Crystal  System  Functional  VBM depth below vacuum [eV]  observed
rock-salt NaCl(001) slab  slab thickness = 8.4 Å  vdW-DF-cx  6.44  NaCl (Fm-3m): ionisation energy 8.54 eV (photoelectric threshold)